Computed values

Compound & Space group & Case & Method & Remark & Result \\
\hline
PtTe & - & (101) film, ca. 14 Å thick, outermost tellurium exchanged for sulfur & r2SCAN & - & ionisation energy 5.55 eV \\
face-centered cubic elemental silver & - & Pt$_{Ag}$ center, dopant: Pt, 6.25% & r2SCAN+rVV10 & - & near-Fermi-level density of states (DOS, window half-width ≈ 0.4 eV) 0.266 states/eV per atom \\
ZnSn2 & I4/mcm & Mg substituting for Zn, 1 in 8 & optPBE-vdW & doubtful: it relaxed to a cell whose proportions differ from the given one's by over 8% & energy of substitution -0.28 eV \\
In$_{2}$Ag$_{3}$Au$_{8}$ & Cmmm & - & HSE06 & - & calculated electronic band gap 0.00 eV \\
(1 1 0) CuPd$_{2}$Mg surface & Fm-3m & d$_{slab}$ = 4.3 Å & r2SCAN & - & surface energy 1.39 J/m² \\
Pb$_{7}$STe$_{6}$ & P-1 & Al$_{Pb}$ center (site 4 of 4), 1 out of 14 & PBEsol & - & energy of substitution 0.41 eV \\
(1 0 0) TlAuS$_{2}$ surface & P4/mbm & d$_{slab}$ = 14.8 Å & vdW-DF3-opt2 & - & calculated electronic band gap 0.00 eV \\
(1 0 0) SnFe$_{5}$ surface & C2/m & d$_{slab}$ = 14.3 Å & r2SCAN & - & E$_{vac}$ − E$_{F}$ 3.93 eV \\
Ti3Ta & Imm2 & (100) surface, 4.2 Å film & r2SCAN & - & surface energy 2.14 J/m² \\
(11-20) BiAgSr surface & P6$_{3}$mc & d$_{slab}$ = 4.9 Å & PBEsol & - & ionisation energy 3.61 eV \\
ordered In$_{0.375}$Ga$_{0.625}$P & Cm & Ge$_{Ga}$ center (site 2 of 5), 1 out of 15 & r2SCAN & - & length of lattice vector a 6.912 Å; lattice parameter b 3.990 Å; lattice parameter c 26.10 Å; average distance from the dopant site to its 4 nearest neighbors 2.427 Å; relative change in volume per atom 0.614 % \\
Ga2Al3O8 & C2/m & (100) surface, 13.5 Å film & HISS & doubtful: it includes the strain energy of another functional's geometry & surface energy 1.16 J/m² \\
Ni$_{4}$Co$_{7}$Ru & P3m1 & - & r2SCAN & - & near-Fermi-level density of states (DOS, window half-width ≈ 0.4 eV) 0.875 states/eV per atom; DOS spin polarization near E$_{F}$ -55.17 %; maximum local spin moment 2.061 Bohr magnetons \\
MgCd4S2Se3 & Cm & Cl substituting for S (next to 4 Cd), 1 in 6 & r2SCAN & - & calculated widest gap in the density of states around E$_{F}$ 1.126 eV; calculated HOMO-LUMO gap 0.000 eV \\
BaMg2As2O8 & R-3 & neutral O vacancy (4-fold site), 52-atom cell & r2SCAN & - & average nearest-neighbor outward relaxation at the defect site -0.183 Å; maximum displacement of a host atom from its unrelaxed position 0.183 Å \\
A15 PtMo$_{3}$ & - & As$_{Pt}$ center, 1 out of 8 & r2SCAN & - & energy of substitution 0.02 eV \\